Simulation summary

- Mn3Sn (Pm-3m), (100) surface: r²SCAN specific surface energy 1.3 J m-2
- CdBaPF (R-3m), (10-17) slab: r²SCAN specific surface energy 0.5 J m-2
- ZnNi5 (Pmmn), (0 1 0) slab: r²SCAN specific surface energy 1.9 J m-2
- VGaSc2N2 (P63/mmc), (10-12) slab: r²SCAN specific surface energy 1.7 J m-2
- ZnCdGe2As4 (I-4), (1 0 2) slab: r²SCAN specific surface energy 0.7 J m-2
- In3MnTi4 (P4/mmm), (2 0 1) slab: r²SCAN specific surface energy 1.3 J m-2
- Bi3CuO6 (P2/m), (10-1) surface: r²SCAN+U+rVV10 specific surface energy 0.5 J m-2
- GaNi3Si2 (P6/mmm), (30-31) slab, spin-restricted: r²SCAN specific surface energy 1.8 J m-2
- IrFe3Ca2Si4 (P1), (0 1 2) slab: r²SCAN specific surface energy 1.5 J m-2
- BaCu2O2 (I41/amd), (100) surface: r²SCAN (remark: may be polar) specific surface energy 0.9 J m-2
- Co3ThY5C6 (Imm2), (3 1 0) slab: r²SCAN specific surface energy 1.2 J m-2
- TiY2LaLiO7 (P21), (1 1 -2) slab: r²SCAN specific surface energy 1.0 J m-2